(1̄11)-oriented monoclinic ZrO₂ after surface hydroxylation (4.5 × 10¹⁴ OH/cm² in bridging sites), surface Zr atom (bonded to 7 O, and to O of the adsorbate; 1.2 Å below the adsorbate-free surface's top heavy atom) beside intact adsorbed RuCpEt(CO)2, at a coverage of 0.75/nm² by r2SCAN+rVV10 -> shortest Zr–O bond length 2.09 angstrom, largest bonded Zr–O distance 2.44 angstrom, bond length between surface Zr and adsorbate O 2.59 angstrom